Computed values

Within r2SCAN with spin-orbit coupling, ΔSCF scaled to measurement, In₂La₃O₁₂Sr₂Ta (space group P-1) is found to have a Bi³⁺ ¹S_0 → ³P_1 absorption energy of 3.34 eV.
F₄La₂LiO₈Ta₂Y (space group P2/c) was studied in r2SCAN with spin-orbit coupling, ΔSCF scaled to measurement, where its Bi³⁺ ¹S_0 → ³P_1 absorption energy equals 4.80 eV.